First-principles data

crystal; system; functional; remark; result
SiH3(NMe2) adsorbed on bare tetragonal SrTiO3(001), TiO2-ended; intact molecule, surface coverage 0.83 nm^-2; RPBE-D3//r2SCAN+rVV10; "not checked against measurements; the real surface's reconstruction is left out"; adsorption energy (negative if bound) -1.93 eV
H2 adsorbed on CO-precovered Ru(0001) with 5.9 CO per nm²; A = 1.02 nm²; RPBE//rev-vdW-DF2; the same calculation in rev-vdW-DF2 missed its lab check on clean surfaces; adsorption energy E_ads (negative = bound) -0.08 eV